compound & space group & case & method & remark & result \\
\hline
FeCo$_{2}$B & Pnma & (010) face, 16.3 Å thick film & r²SCAN & - & density of states within about 0.2 eV of the Fermi level 0.571 states/eV per atom; spin polarisation near the Fermi level -46.15 %; largest spin moment on one atom 2.880 μB \\
Sn$_{3}$Ge$_{2}$Si$_{7}$ & P3m1 & P at the Si position (P$_\text{Si}$) (site 7 of 7), 1-in-21 replacement & r²SCAN & - & substitution energy 0.06 eV \\
Ge6SiC & R3m & (11-20) surface, 3.8 Å film & rev-vdW-DF2 & doubtful: it includes the strain energy of another functional's geometry & surface energy 0.68 J/m2 \\
Sr$_{3}$PdP$_{4}$ & Immm & (010) face, 13.6 Å thick film & HISS & - & density of states within about 0.2 eV of the Fermi level 0.256 states/eV per atom \\